| crystal | space group | case | theory | remark | defect formation enthalpy ΔHf [eV] |
|---|---|---|---|---|---|
| Y₄Si₃ | #220 | V_Y[0] center, 28-atom cell, Si-rich | SevenNet-0 (machine-learned potential) | - | 1.62 |
| LaAg₃Sb₂ | #164 | Laᵢ[0] center, 36-atom cell, from the pure elements | AM05 | doubtful: it includes the strain energy of another functional's geometry | 2.35 |
| Zn₆SeTe₅ | #6 | V_Zn[0] center (site 2 of 6), 24-atom cell, from the pure elements | optPBE-vdW | doubtful: it includes the strain energy of another functional's geometry | 2.07 |
| MnCoP₆ | #12 | Co_Mn[0] center, 32-atom cell, from the pure elements | DFT (r2SCAN) | - | -0.83 |
| La₃Rh₂AgIn₃ | #157 | V_La[0] center, 27-atom cell, from the pure elements | PET-MAD-S 1.6 (machine-learned potential) | - | 3.19 |
| Hf₄Zr₃N₈ | #12 | Bᵢ[0] center, 30-atom cell, from the pure elements | DFT-PBEsol | doubtful | 1.88 |
| WMo3Se8 | Imm2 | neutral W-on-Mo antisite (site 1 of 2), 24-atom cell, from the pure elements | DFT (LDA) | doubtful: it includes the strain energy of another functional's geometry | 0.38 |
| YNbAsO | #129 | V_Nb[0] center, 32-atom cell, from the pure elements | r2SCAN+rVV10 | doubtful | 1.43 |
| Au₉Ag₂Sn | #123 | Sn_Au[0] center (site 3 of 4), 24-atom cell, from the pure elements | DFT (r2SCAN) | doubtful | -0.04 |
| MgY2Cu2 | P4/mbm | neutral Y interstitial, 30-atom cell, from the pure elements | DFT (LDA) | doubtful: it includes the strain energy of another functional's geometry | 1.70 |
| In₂Ga₂PSb₃ | #38 | Sb_P[0] center, 32-atom cell, from the pure elements | DFT (r2SCAN) | - | -0.03 |
| Pt2Se3Te | P3m1 | neutral Se-on-Pt antisite (site 3 of 4), 36-atom cell, from the pure elements | HSE06+D3(BJ) | doubtful: it includes the strain energy of another functional's geometry | 1.83 |
| ordered Ga₀.₂₅Al₀.₇₅As | #156 | V_Al[0] center (site 6 of 6), 64-atom cell, from the pure elements | r2SCAN+D4 | doubtful: it includes the strain energy of another functional's geometry | 4.36 |
| Fe₅Ge | #164 | Fe_Ge[0] center, 36-atom cell, Fe-rich | r2SCAN+rVV10 | doubtful: it includes the strain energy of another functional's geometry | -0.31 |
| ordered Cd₀.₆₂₅Zn₀.₃₇₅Se | #8 | V_Cd[0] center (site 4 of 5), 32-atom cell, from the pure elements | DFT (LDA) | doubtful: it includes the strain energy of another functional's geometry | 3.28 |
| YCu₁₁Zn | #2 | V_Cu[0] center (next to 10 Cu), 26-atom cell, from the pure elements | DFT (LDA) | doubtful: it includes the strain energy of another functional's geometry | 1.35 |